Simulation summary

Within r2SCAN + T-matrix and Boltzmann transport, Mo_{Si} in 4H-carborundum (4H polytype, quasi-cubic Si site, charge q = 0, spin moment 2 μB, defect density 1 × 10²⁰ cm⁻³) (remark: this method missed its lab check; leaves out scattering by the defect's spin or reorientation) is found to have an average phonon-defect relaxation rate 1/τ at 2 THz, mass mismatch only of 0.50 ns⁻¹, an average phonon-defect relaxation rate 1/τ at 3 THz, mass mismatch only of 3.5 ns⁻¹, an average phonon-defect relaxation rate 1/τ at 4 THz, mass mismatch only of 19 ns⁻¹, an average phonon-defect relaxation rate 1/τ at 6 THz, mass mismatch only of 330 ns⁻¹, an average phonon-defect relaxation rate 1/τ at 8 THz, mass mismatch only of 92 ns⁻¹ and an average phonon-defect relaxation rate 1/τ at 12 THz, mass mismatch only of 60 ns⁻¹.